Task: estimate the r2SCAN+rVV10 result for the ligand transfer Cl* + HBr → Br* + HCl, which hands Br to a top Ni atom (originally bonded to 5 Cl) on NiCl2(10-14) surface (1.44 nm² cell) (remark: this method missed its lab check on barriers; includes a rearrangement after desorption; the saddle may be that of another motion).
Answer: overall barrier including desorption (largest rise from any state to a later one) 1.40 eV

Q: What does r2SCAN+rVV10 give for a Hf atom (bonded to 10 C and 2 Cl, and to O of the surface) of intact adsorbed HfCp2Cl2 on hydroxylated m-HfO2(-111) with terminal and bridging OH coverages of 2.3 and 2.3 nm⁻² (coverage 0.76 per nm²)?
A: The shortest Hf-C bond distance is 2.50 Å, the largest bonded Hf–C distance is 2.55 Å, the shortest Hf-Cl bond distance is 2.58 Å, the largest bonded Hf–Cl distance is 2.76 Å, the Hf–O(surf) bond length is 2.11 Å and the height along the surface normal, measured from the adsorbate-free slab's topmost heavy atom is 2.1 Å.